Calculated properties

adsorbed CH3I on Mo(321) was studied in optB88-vdW//rev-vdW-DF2 (remark: the same calculation in rev-vdW-DF2 missed its lab check on binding energies), where its Gibbs adsorption energy within the harmonic approximation at 200 °C and 10 Pa equals -0.20 eV, its Gibbs adsorption energy within the harmonic approximation at 300 °C and 10 Pa equals 0.02 eV and its Gibbs adsorption energy within the harmonic approximation at 400 °C and 10 Pa equals 0.24 eV.